Crystal; Symmetry; Functional; Result
C₁₁H₁₁BrO₂; P-1; r2SCAN+SOC; "valence-band spin-splitting energy 0.00 meV; valence-band spin-splitting strength αv 0.00 eV Å; spin splitting ΔCB 0.00 meV; spin-splitting parameter α of the conduction band 0.00 eV Å"
Ag3 Bi1 O3; I4₁; r2SCAN+SOC; "valence-band spin-splitting energy 6 meV; valence-band spin-splitting strength αv 0.09 eV Å; spin splitting ΔCB 1 meV"
IrSi3P3; P21; r2SCAN+SOC; "valence-band spin-splitting energy 32 meV; spin splitting ΔCB 23 meV"
Cs1 O5 Se1 V1; P2₁; r2SCAN+SOC; "valence-band spin-splitting energy 0.00 meV; spin splitting ΔCB 0.00 meV"
C16H13ClO2S; P-1; r2SCAN+SOC; "valence-band spin-splitting energy 0.00 meV; valence-band spin-splitting strength αv 0.00 eV Å; spin splitting ΔCB 0.00 meV; spin-splitting parameter α of the conduction band 0.00 eV Å"
Cu3 S3 Sc1; R-3; r2SCAN+SOC; "valence-band spin-splitting energy 0.00 meV; valence-band spin-splitting strength αv 0.00 eV Å; spin splitting ΔCB 0.00 meV; spin-splitting parameter α of the conduction band 0.00 eV Å"
Cs1 F5 Pd1 Zn1; Imma; r2SCAN+SOC; "valence-band spin-splitting energy 0.00 meV; valence-band spin-splitting strength αv 0.00 eV Å; spin splitting ΔCB 0.00 meV; spin-splitting parameter α of the conduction band 0.00 eV Å"
Ag3MoO3F3; R3; r2SCAN+SOC; "valence-band spin-splitting energy 82 meV; spin splitting ΔCB 0.00 meV"
Ga1 P1 Se4; P2₁/c; r2SCAN+SOC; "valence-band spin-splitting energy 0.00 meV; valence-band spin-splitting strength αv 0.00 eV Å; spin splitting ΔCB 0.00 meV; spin-splitting parameter α of the conduction band 0.00 eV Å"
Tl3ScSb2S6; C2/m; r2SCAN+SOC; "valence-band spin-splitting energy 0.00 meV; valence-band spin-splitting strength αv 0.00 eV Å; spin splitting ΔCB 0.00 meV; spin-splitting parameter α of the conduction band 0.00 eV Å"
Ca1 Mg1 Si1; Pnma; r2SCAN+SOC; "valence-band spin-splitting energy 0.00 meV; valence-band spin-splitting strength αv 0.00 eV Å; spin splitting ΔCB 0.00 meV; spin-splitting parameter α of the conduction band 0.00 eV Å"
Bi1 In3 Se6; P2₁/m; r2SCAN+SOC; "valence-band spin-splitting energy 0.00 meV; valence-band spin-splitting strength αv 0.00 eV Å; spin splitting ΔCB 0.00 meV; spin-splitting parameter α of the conduction band 0.00 eV Å"
C₁₅H₁₃ClO₄; P-1; r2SCAN+SOC; "valence-band spin-splitting energy 0.00 meV; valence-band spin-splitting strength αv 0.00 eV Å; spin splitting ΔCB 0.00 meV; spin-splitting parameter α of the conduction band 0.00 eV Å"
Ba1 Ca1 Se3 Zn1; Cmcm; r2SCAN+SOC; "valence-band spin-splitting energy 0.00 meV; valence-band spin-splitting strength αv 0.00 eV Å; spin splitting ΔCB 0.00 meV; spin-splitting parameter α of the conduction band 0.00 eV Å"
C₁₅H₁₄FNO₄; Pc; r2SCAN+SOC; "valence-band spin-splitting energy 0.00 meV; spin splitting ΔCB 0.00 meV"
Cl4 Ta1; C2/m; r2SCAN+SOC; "valence-band spin-splitting energy 0.00 meV; valence-band spin-splitting strength αv 0.00 eV Å; spin splitting ΔCB 0.00 meV; spin-splitting parameter α of the conduction band 0.00 eV Å"
Cd2 Cl5 Rb1; Cmcm; r2SCAN+SOC; "valence-band spin-splitting energy 0.00 meV; valence-band spin-splitting strength αv 0.00 eV Å; spin splitting ΔCB 0.00 meV; spin-splitting parameter α of the conduction band 0.00 eV Å"
C10H13NO; P1; r2SCAN+SOC; "valence-band spin-splitting energy 0.00 meV; spin splitting ΔCB 0.00 meV"
C₂H₄CdN₈O₂; P-1; r2SCAN+SOC; "valence-band spin-splitting energy 0.00 meV; valence-band spin-splitting strength αv 0.00 eV Å; spin splitting ΔCB 0.00 meV; spin-splitting parameter α of the conduction band 0.00 eV Å"
Bi2 O10 Se1 Te2; C2/c; r2SCAN+SOC; "valence-band spin-splitting energy 0.00 meV; valence-band spin-splitting strength αv 0.00 eV Å; spin splitting ΔCB 0.00 meV; spin-splitting parameter α of the conduction band 0.00 eV Å"
Cd₂(C₄O₄)(OH)₂; Pbca; r2SCAN+SOC; "valence-band spin-splitting energy 0.00 meV; valence-band spin-splitting strength αv 0.00 eV Å; spin splitting ΔCB 0.00 meV; spin-splitting parameter α of the conduction band 0.00 eV Å"
Hf1 K3 La3 S8; R-3m; r2SCAN+SOC; "valence-band spin-splitting energy 0.00 meV; valence-band spin-splitting strength αv 0.00 eV Å; spin splitting ΔCB 0.00 meV; spin-splitting parameter α of the conduction band 0.00 eV Å"
C₁₀H₂₆IKN₂O₆; P-1; r2SCAN+SOC; "valence-band spin-splitting energy 0.00 meV; valence-band spin-splitting strength αv 0.00 eV Å; spin splitting ΔCB 0.00 meV; spin-splitting parameter α of the conduction band 0.00 eV Å"
MgCdS2; P1; r2SCAN+SOC; "valence-band spin-splitting energy 15 meV; valence-band spin-splitting strength αv 0.15 eV Å; spin splitting ΔCB 0.00 meV"